First-principles data

scalar-relativistic ωB97M-V run on Zr + Cs system (two neutral atoms in free space), lowest electronic state found, relative to the separated-atom limit (remark: not checked against measurements) finished: V(r = 1.4 Å) = 64.30 eV, V(r = 1.5 Å) = 44.51 eV, V(r = 1.6 Å) = 30.97 eV, V(r = 1.8 Å) = 14.70 eV, V(r = 2 Å) = 6.713 eV, V(r = 2.2 Å) = 2.856 eV
transition-state theory with Eckart tunneling on PBE0-D3(BJ)//ωB97X-D3(BJ) run on formation of SiH(CH3)2 and H2O from SiH2(CH3)2 and OH via gas-phase abstraction (remark: overstated, as the saddle lies below the reactants) finished: log10 rate constant (cm3 molecule-1 s-1, 100 °C, high-P limit) = -10.7, log10 rate constant (cm3 molecule-1 s-1, 200 °C, high-P limit) = -10.8, log10 rate constant (cm3 molecule-1 s-1, 300 °C, high-P limit) = -10.9, log10 rate constant (cm3 molecule-1 s-1, 400 °C, high-P limit) = -10.9